Computed values

r2SCAN+rVV10 predicts that the reaction O-SiH(NMe2)2* + H2O → O-SiH(NMe2)(OH)* + HNMe2 (co-reactant's ligand exchange; following O-H* + SiH(NMe2)3 → O-SiH(NMe2)2* + HNMe2; the grafted Si is bonded to one O of the surface) on α-cristobalite SiO2(101) surface with a single-silanol density of 4.9 nm⁻² (in-plane supercell area 1.63 nm²) has a Bader atomic charge Q(Si) of the reacting atom in the transition-state structure of 3.15 e and a Bader atomic charge Q(N) of the reacting atom in the transition-state structure of -1.42 e.
r2SCAN+rVV10 gives the reaction [C5HF6O2]* + MoO2Cl2 → Cl* + [C5HF6O2]MoO2Cl at a full inhibitor layer of hexafluoroacetylacetone (enol) (bound by Hhfac + NH2* → C5HO2F6* + NH3; 1.7 per nm²), less one molecule per cell, on amorphous Si3N4 with 4.3 NH2 and 4.3 NH per nm² (1.16 nm² cell) (remark: one patch of a glass that a learned potential made; the slab has a lower form) a Bader atomic charge of the Si atom taking part in the reaction, at the transition state of 3.04 e, a Bader atomic charge of the O atom taking part in the reaction, at the transition state of -1.23 e, a Bader atomic charge of the Mo atom taking part in the reaction, at the transition state of 2.58 e and a Bader atomic charge of the Cl atom taking part in the reaction, at the transition state of -0.60 e.
r2SCAN+rVV10 gives the reaction Hf(NMe2)4 → Hf(NMe2)3* + NMe2* (Hf(NMe2)4 = tetrakis(dimethylamido)hafnium) at a full inhibitor layer of trimethoxy(propyl)silane (bound by Si(nPr)(OMe)3 → SiC5H13O2* + CH3O*; 1.3 per nm²), less one molecule per cell, on bare (001) face of TiSi2 in the C54 structure (Strukturbericht notation) (in-plane cell area 1.57 nm²) (remark: the slab has a lower form) a Bader atomic charge of the Si atom taking part in the reaction, at the transition state of -0.90 e, a Bader atomic charge of the Hf atom taking part in the reaction, at the transition state of 2.13 e and a Bader atomic charge of the N atom taking part in the reaction, at the transition state of -1.21 e.
r2SCAN+rVV10 predicts that the reaction AlCH3(g) + H* → AlH(CH3)* (insertion in a surface bond) at a surface Si atom on hydrogen-covered 4H-SiC(0001) (in-plane supercell area 0.98 nm²) has a Bader atomic charge Q(Si) of the reacting atom in the transition-state structure of 2.67 e, a Bader atomic charge Q(H) of the reacting atom in the transition-state structure of -0.88 e and a Bader atomic charge Q(Al) of the reacting atom in the transition-state structure of 1.15 e.
r2SCAN+rVV10 gives the reaction O-H* + SiMe3(NMe2) → O-SiMe3* + HNMe2 (first ligand exchange) on hydroxylated anatase TiO2(001), with 4.7 terminal OH per nm² (1.28 nm² cell) (remark: the saddle covers only a later part of the step) a Bader atomic charge Q(Si) of the reacting atom in the transition-state structure of 2.98 e and a Bader atomic charge Q(N) of the reacting atom in the transition-state structure of -1.18 e.
r2SCAN+rVV10 gives the reaction SiH3(NSi2H6) → SiH3* + NSi2H6* on clean W(110) surface (in-plane cell area 1.13 nm²) a Bader atomic charge of the Si atom taking part in the reaction, at the transition state of 1.39 e and a Bader atomic charge of the N atom taking part in the reaction, at the transition state of -2.11 e.